First-principles data

Within PBEsol, Ge3Pb3C2 in Cm, #8 is found to have an electronic DOS in a window of about ±0.2 eV centered on the Fermi energy of 0.349 states/eV per atom.